Simulation summary

bare α-Al2O3(0001), C atom (bonded to H and 3 F) of intact adsorbed CHF3, coverage 0.73 per nm²
functional: HSE06 ΔSCF on r2SCAN+rVV10 geometries
remark: not checked against measurements; less sure, as electrons probably drifted into a level that the hole pulls down
core-level C 1s binding-energy shift (relative to C bonded to H and 3 F in gaseous CHF3): -0.76 eV

Al substituting for Hf in a TiN(001)/monoclinic HfO$_{2}$(010)/TiN(001) stack carrying 7.5 extra O atoms per nm², 10.8 angstrom from the electrode's outer atomic plane at interface no. 2, inside monoclinic HfO$_{2}$, bonding partners 7 O, 9.4×10¹³ per square centimetre
functional: LAK
remark: one site in one model; not checked against measurements
formation energy at the electrode's Fermi level (against fcc Al and hcp Hf): 2.82 eV

reaction I2* → 2 I* on Si-terminated NbSi$_{2}$(10$\bar{1}$2)
functional: harmonic transition-state theory on rev-vdW-DF2
remark: this method missed its lab check on barriers; the saddle is mainly another motion than the bond's breaking
log10 of the forward rate constant in s⁻¹ (200 °C): 11.8
log10 of the forward rate constant in s⁻¹ (300 °C): 11.8
log10 of the forward rate constant in s⁻¹ (400 °C): 11.9
log10 of the backward rate constant in s⁻¹ (300 °C, per site at unit coverages): -11.0
log10 of the reaction probability per collision from the gas (300 °C): 0.0

diamond cubic silicon in Fd$\bar{3}$m, substitutional Nb, net magnetization 1 μB (q = 0), 2 μB (q = -1)
functional: HSE06 hybrid DFT
remark: such barriers missed their lab check, and real ones can be far lower
classical capture barrier from the configuration-coordinate curves (electron capture at charge 0): 1.56 eV
Marcus capture barrier (electron capture at charge 0): 1.60 eV

gas-phase dissociative electron attachment e⁻ + In(vinyl)2 → In(vinyl) + C2H3⁻
functional: CCSD(T)//ωB97X-D3(BJ)
remark: not checked against measurements
thermochemical threshold energy at 0 K: 0.68 eV

bare Ir(111) surface, Mo atom (in MoO2; bonded to 2 O, and to 2 Ir of the surface) of the adsorbed product of the step MoO2Cl* → MoO2* + Cl* (earlier: MoO2Cl2 dissociates at its bond to Cl), θ = 0.98 nm⁻²
functional: PBEsol ΔSCF on r2SCAN+rVV10 geometries
remark: its lab check passed, but had no case like this; its calibration, in a metal, may not carry over; the product may have lower forms; less sure for a transition metal in a compound
core-level Mo 3d5/2 binding energy (from the Fermi level, calibrated to one measured line): 228.81 eV

amorphous In-Ga-Zn oxide (In:Ga:Zn = 1:1:2), nearest metal to an H on metal at interstitial H (charge -1)
functional: r2SCAN ΔSCF
remark: not checked against measurements; a learned potential made the glass; without the cell's charged background, about 0.2 eV higher per unit of positive charge; some sites include a lasting rearrangement of the glass; most sites probably have a lower form
core-level Zn 2p binding-energy shift (relative to its element's mean in the defect-free film, mean over the 9 sites where it's bonded to 3 O and 1 H): 0.15 eV
core-level Zn 2p binding-energy shift (relative to its element's mean in the defect-free film, mean over the 4 sites where it's bonded to 4 O and 1 H): -0.10 eV

α-cristobalite SiO$_{2}$(101) slab terminated by single silanols at a coverage of 4.9 nm⁻², reaction O-H* + MoOCl4 → O-MoCl4(OH)*, 1.63 nm² supercell, gas pressure 10 Pa
functional: transition-state theory on ωB97M-V//r2SCAN+rVV10
remark: r2SCAN+rVV10 missed its lab check on sticking probabilities; a higher saddle may lie on the way; the product can fall back, so it assumes a further step that takes 1 s; with estimated vibrations
log10 of the net rate per site in s⁻¹, ignoring competing reactions (150 °C): -12.6
log10 of the net rate per site in s⁻¹, ignoring competing reactions (250 °C): -12.8
log10 of the net rate per site in s⁻¹, ignoring competing reactions (350 °C): -12.9
log10 of the net rate per site in s⁻¹, ignoring competing reactions (450 °C): -13.0

gas-phase reaction CH2F2 → CHF2 + H
functional: a collision-limit estimate on ωB97M(2)//PBE0-D3(BJ) with Lindemann falloff
remark: not checked against measurements
log10 of an upper bound on the rate constant in s⁻¹ (300 °C, in 100 Pa of N2): -24.7

reaction Al(acac)Cl* → AlCl* + acac* on Al-terminated RuAl(100), acac: acetylacetonate
functional: harmonic transition-state theory on RPBE//rev-vdW-DF2
log10 of the forward rate constant in s⁻¹ (200 °C): -1.4
log10 of the forward rate constant in s⁻¹ (300 °C): 1.6
log10 of the forward rate constant in s⁻¹ (400 °C): 3.7
log10 of the backward rate constant in s⁻¹ (300 °C, per site at unit coverages): 12.6

amorphous InGaZnO4, O atom (bonded to 3 In and 1 Zn; 3.66 Å from the defect) at interstitial H (charge +1; as a hydroxyl; nearest metals Zn at 2.2 Å, Ga at 2.3 Å, In at 2.4 Å, In at 2.6 Å and Zn at 2.7 Å)
functional: HSE06 on r2SCAN geometries
remark: such values missed their lab check; a learned potential made the glass; the sign means little, as η is near 1
quadrupole coupling C_Q of ¹⁷O: -1.81 MHz

SiI3CH3 adsorbed on Si-terminated ZrSi2(021) (axes c < a < b)
functional: rev-vdW-DF2
zero-point energy change on adsorption: 0.01 eV
net Bader charge on the adsorbate: -0.08 e
work function change on adsorption (one adsorbate per 0.92 nm²): -1.27 eV
highest harmonic wavenumber of the adsorbate: 3036 cm-1

the reaction Al(CH3CH(CH2)CH3)3* + TiI4* → Al(CH3CH(CH2)CH3)3I* + TiI3* on Al-terminated γ-TiAl(110)
functional: optB88-vdW//rev-vdW-DF2
remark: the same calculation in rev-vdW-DF2 missed its lab check; an adsorbed state has a lower form, perhaps behind a barrier; the program warned about an electronic state; close to its periodic image, so may depend on the cell's size; a lower minimum lies just before the saddle; only an estimate, as no saddle converged; the top lies below the separated reactants or products
activation barrier from the separately adsorbed reactants: -0.79 eV

the Σ7 (111) twist grain boundary in fcc Au
functional: r2SCAN meta-GGA
radius of the largest interstitial hole, to the nearest nucleus: 2.12 Å

gas-phase electron-impact dissociative ionization Ir(CO)(NH$_{3}$) + e⁻ → NH$_{3}$⁺ + Ir(CO) + 2e⁻
functional: CCSD(T)//ωB97X-D3(BJ)
remark: not checked against measurements
thermochemical threshold energy at 0 K: 11.92 eV

gaseous SiHFBr2⁺, doublet, cation of: dibromofluorosilane
functional: ωB97X-D3(BJ)
Hirshfeld charge on the Si atom: 0.55 e
Hirshfeld charge on the H atom: 0.02 e
Hirshfeld charge on the F atom: -0.12 e
Hirshfeld charge on each Br atom: 0.28 e
Hirshfeld spin population on the Si atom: 0.01
Hirshfeld spin population on the H atom: 0.00

amorphous HfO$_{2}$ surface with an OH density of 6.7 nm⁻², reaction [CH3O3S]* + Hf(NMe2)4 → NMe2* + [CH3O3S]Hf(NMe2)3* (Hf(NMe2)4 = tetrakis(dimethylamido)hafnium) at a full inhibitor layer of methanesulfonic acid (bound by MeSO3H + OH* → CH3SO3* + H2O; 4.2 per nm²), less one molecule per cell,, cell footprint 1.19 nm²
functional: ωB97M-V//r2SCAN+rVV10
remark: not checked against measurements; in the adsorbed product the ligand only bridges to the surface; one patch of a glass that a learned potential made; the reference layer relaxed to a lower form
reaction energy (from the separated reactants to the adsorbed products): -0.94 eV

hydrolysis of the Si-H bond of Si(GeH$_{3}$)(OH)$_{2}$-H (SiGe cluster model) in water, associative reaction in pure water with 3 more waters included explicitly
functional: PBE0-D3(BJ)/SMD//B3LYP-D4
remark: this method missed its lab check
Gibbs energy of the reactant complex relative to the separated reactants (25 °C): 3.9 kJ/mol
Gibbs energy of the intermediate relative to the separated reactants (adduct, 25 °C): 82.8 kJ/mol
Gibbs energy of the second transition state relative to the separated reactants (Si-H breaks and H transfer, 25 °C): 87.9 kJ/mol
Gibbs energy of the product complex relative to the separated reactants (25 °C): -63.4 kJ/mol

amorphous In-Zn oxide (In:Zn = 1:1), O atom (neighbours Zn at 1.93 Å (which has 4 O), In at 2.18 Å (5 O), In at 2.21 Å (6 O), In at 2.30 Å (5 O)), defect-free, quenched sample 1, 1 eV broadening, energy scale calibrated to ZnO's measured peak
functional: r2SCAN with half a core hole
remark: such values missed their lab check; a learned potential made the glass
onset of the O K-edge absorption (where the cross-section reaches 0.25 Mb): 531.63 eV
centroid of the O K-edge absorption (over 528 to 548 eV): 538.25 eV
peak energy of the O K-edge absorption (1st of 4 peaks): 533.4 eV
peak energy of the O K-edge absorption (2nd of 4 peaks): 535.5 eV
peak energy of the O K-edge absorption (3rd of 4 peaks): 538.8 eV
peak energy of the O K-edge absorption (4th of 4 peaks): 541.5 eV

splitting of the adsorbed aluminum acetylacetonate complex Al(acac)Cl$_{2}$ into surface-bound Al(acac)Cl and Cl species on IrAl(110) terminated by a mixed Al–Ir plane, acac: acetylacetonate
functional: r2SCAN+rVV10//rev-vdW-DF2
remark: the same calculation in rev-vdW-DF2 missed its lab check
activation barrier from the adsorbed reactant: 0.36 eV
energy of the transition state relative to the gas-phase reactant: -1.79 eV

Si dangling bond (backed by three O) with added H near the interface of SiO2 on Si(001) (model 2), depth in a-SiO$_{2}$ = 2.6 Å, relative to interface 1
functional: HSE06 hybrid DFT
remark: one site in one model; shallow levels aren't counted; a lower structure may be missing
stable charge across the gap of Si: 0.00 e

ZrO$_{2}$, tetragonal, S.G. P42/nmc, cation sites 6.25% Al and 3.12% W, zero external stress, random alloy modelled by one Zr$_{29}$Al$_{2}$WO$_{64}$ SQS
functional: DFT (PBEsol)
remark: not checked against measurements; the tetragonal cell is distorted, and is tetragonal only on average
calculated band gap (counting any defect levels): 3.0 eV

clean Ir-terminated IrSi(101) surface (MnP-type structure), slab cut with (Si) as the second layer, 0.21 Å beneath the top one, primitive surface mesh
functional: r2SCAN + Boltzmann transport
remark: this method missed its lab check on pure metals
diffuseness 1 - p of electron scattering (share of drift momentum lost, 0 if specular): 0.625
added resistivity times thickness per surface of a thick film (averaged over current directions): 20.79 μΩ cm nm
added resistivity times thickness per surface of a thick film (current along [010]): 0.63 μΩ cm nm
added resistivity times thickness per surface of a thick film (current along [10-1]): 41.05 μΩ cm nm
diffuseness 1 - p of electron scattering (share of drift momentum lost, 0 if specular) (before relaxation): 0.629
added resistivity times thickness per surface of a thick film (if it were fully diffuse): 33.29 μΩ cm nm

monoclinic ZrO$_{2}$ (P21/c) with uncompensated O vacancies on 1.56% of O sites, epitaxially matched to polar-phase (001) at 0% in-plane biaxial strain, oriented to minimize its own energy, Zr$_{32}$O$_{63}$ cell
functional: r2SCAN+rVV10
remark: not checked against measurements
mean static permittivity (at fixed strain): 19.9
static permittivity normal to the film (at fixed strain, with its long axis along the film's normal and its twofold axis in the film's plane): 16.4
mean optical permittivity: 5.11
lowest principal static permittivity (at fixed strain): 16.1
middle principal static permittivity (at fixed strain): 21.3
highest principal static permittivity (at fixed strain): 22.4